Calculations on an N vacancy with added H near the interface of Al2SiO5 on GaN(0001) (0.8 Å into the GaN from interface 2, the N face, (000-1), of GaN against Al2SiO5) with HISS (remark: one site in one model; its depth differs with its charge; not checked against measurements) yield an energy released on binding a free H atom, with the defect in charge state -1 both before and after of 2.85 eV and an energy released on binding a free H atom, with the defect in charge state -2 both before and after of 2.89 eV. With r2SCAN meta-GGA, we obtain for vacancy-mediated iron diffusion in VN (vanadium nitride) (P-6m2, no. 187) (replacing nitrogen, with a nitrogen-site vacancy as its partner) a net Bader charge of the Fe atom in the transition state of -0.79 e, a magnetic moment of Fe at the transition state of 0.35 μ_B, a V_rel (saddle point) of 11.3 Å³, a minimum Fe-N distance at the transition state of 2.00 Å and a minimum Fe-V distance at the transition state of 2.08 Å. Calculations on a free-standing (110) film of 8 cation layers cut from tetragonal (P42/nmc) HfO2 (indexed on a 3.6 × 3.6 × 5.2 Å cell, bare) with one-shot HSE06 on r²SCAN+rVV10 orbitals and geometries (remark: not checked against measurements; it may have no barrier to the lower form; only metastable; the k-mesh can miss a band edge) yield an IE (higher-E_vac face) of 8.31 eV, an ionisation energy I measured to the lower of the slab's two vacuum levels of 8.23 eV, an electron affinity of the surface with the higher vacuum level of 2.96 eV and an electron affinity χ at the face with the lower vacuum level of 2.89 eV. Calculations on gaseous NiOCl (name: chlorooxonickel) with binary-encounter-Bethe (BEB) theory on G0W0 levels//ωB97X-D3(BJ) (remark: not checked against measurements) yield a total electron-impact ionization cross section at 100 eV of 7.94 Å², a total electron-impact ionization cross section at 200 eV of 6.99 Å², a total electron-impact ionization cross section at 500 eV of 4.59 Å² and a total electron-impact ionization cross section at 1000 eV of 2.94 Å². With r²SCAN with HSE06 band edges, we obtain for an erbium-for-zirconium substitution (ErZr) in m-ZrO2 (remark: the host's gap may be too narrow; the carriers probably lie mostly on the host's atoms; this method missed its lab check; 4f levels left out) a transition level (+1/-1) above Ev of 0.78 eV and a transition level (+1/-1) below Ec of 4.42 eV. Calculations on dissociation of adsorbed HI into adsorbed H and I on Si-terminated TaSi2(10-12) precovered with 7.9 Si per nm² (in-plane cell area 1.53 nm²) with optB88-vdW//rev-vdW-DF2 (remark: the same calculation in rev-vdW-DF2 missed its lab check on clean surfaces' barriers; the surface itself rearranges) yield an ETS − E(separately adsorbed products) of 1.16 eV. With ωB97M-V/SMD//B3LYP-D4 with no outer waters, we obtain for Ru(OH)4(H2O)2 + C6H8O7 = Ru(C6H5O7)(OH)(H2O)2 + 3 H2O (aqueous) (ligand, in any protonation state: citrate) (remark: not checked against measurements, and ωB97M-V/SMD's mean absolute error on binding constants is 9.3 log units) a log K at 25 °C of 15.3 and a ΔrG° at 25 °C of -87.4 kJ/mol. With transition-state theory on RPBE//r²SCAN+rVV10, we obtain for the ligand transfer F* + BCl3 → Cl* + BFCl2, which hands Cl to a top Hf atom (originally bonded to 6 F; already with 2 Cl in place of as many F) on (100) HfF4 surface (surface area of 1.52 nm² per cell) (remark: r2SCAN+rVV10 missed its lab check on barriers; other bonds change too; this method's largest rise lies between other states) a log10 of the reaction rate per free site (s⁻¹) from the gas at 1 Torr and 150 °C of -16.0, a log10 of the reaction rate per free site (s⁻¹) from the gas at 1 Torr and 250 °C of -12.7 and a log10 of the reaction rate per free site (s⁻¹) from the gas at 1 Torr and 350 °C of -10.5. With r²SCAN on HSE06 geometries, we obtain for Mo on Al's site in wurtzite AlN (P63mc) (charge -1, spin 2, about C1 symmetry, nucleus: Al with 4 N at 1.86 to 1.91 Å, 3.17 Å from the atom with the most spin) a local spin population from Voronoi analysis of 0.019 electrons. With r²SCAN + one-dimensional multiphonon theory with HSE06 coupling, we obtain for a vacancy of N next to interstitial H in β-Si3N4 (P63/m) (on the N site with 3 Si neighbours at a mean 1.73 Å, net spin 1 μB at charge +1 and 0 μB at charge 0, in a metastable form at charge 0) (remark: one charge is never the lowest (negative U); a lower electronic state was found; from an extrapolated curve; other routes probably dominate; such values missed their lab check badly, and real capture can be far faster) a direct multiphonon electron capture cross-section at room temperature, charge state +1 of 1.3e-23 cm². Calculations on the aqueous cleavage of the Ge-O bond of Ge(OH)3-OSiH3 (a cluster model of SiGe's oxide) by water (1 further explicit water, in pure water, associative path) with ωB97M-V/C-PCM//B3LYP-D4 (remark: this method missed its lab check) yield a ΔG‡ at 25 °C (maximum rise in G from the reactants or any prior minimum) of 79.0 kJ/mol and a decadic logarithm of the Eyring–Polanyi rate per bond in s⁻¹ at 25 °C in neat water of -1.0. Calculations on a Zn atom (bonded to 4 O; 3.24 Å from the defect) at interstitial H (charge -1; as a hydroxyl; nearest metals Ga at 2.5 Å, Zn at 2.6 Å, Zn at 2.7 Å, Zn at 2.8 Å and Ga at 2.8 Å) in Ga-Zn-O in the amorphous phase (Ga:Zn at. ratio 1:2) with HSE06 on r²SCAN geometries (remark: such values missed their lab check; a learned potential made the glass; metals trap two of the electrons, and in HSE06 such forms are almost never as stable as charge +1; the sign means little, as η is near 1) yield a C_Q(⁶⁷Zn) of -17.1 MHz. Calculations on K on Zn's site in zinc-blende ZnS (F-43m) with HSE06 hybrid DFT (remark: the host's gap may be too narrow; not checked against measurements) yield a transition level (+1/-1) above Ev of 0.66 eV and a transition level (+1/-1) below Ec of 2.71 eV. With rev-vdW-DF2//r²SCAN+rVV10, we obtain for GaMe3 adsorbed on InP(100)-(2×2), ending in P dimers with one H each (molecularly adsorbed at 0.72 per nm²) (remark: not checked against measurements; at best metastable, as a reacted form is lower in r2SCAN+rVV10) an energy of adsorption, negative when adsorption is favorable of -0.82 eV. Calculations on Ge on Ga's site with added H near the interface of Al2O3 on cation-terminated In0.5Ga0.5As(001) (3.6 Å into the In0.5Ga0.5As from interface 1, its upper cation-terminated (001) face against Al2O3) with r2SCAN meta-GGA (remark: one site in one model; shallow levels aren't counted; the passivant doesn't stay bonded at the defect; includes a wider rearrangement of the stack) yield an equilibrium defect charge state across the full band gap of In0.5Ga0.5As of 2 e. Calculations on the iron-zirconium pair (FeGa–ZrGa) in beta-Ga2O3 (C2/m, no. 12) (lowest formation energy configuration for each q) with HSE06 hybrid DFT (remark: the supercell may bias an open shell's anisotropy; not checked against measurements) yield a lowest principal value of the elastic dipole tensor for q = +1, EF = E_VBM (positive = expansive) of 10.1 eV, a middle of the three eigenvalues of the elastic dipole P, charge state q = +1, Fermi level pinned at the VBM, P > 0 for expansion of 11.7 eV and a largest principal value of the elastic dipole tensor in charge state +1 with the Fermi level at the VBM (positive for lattice expansion) of 12.7 eV.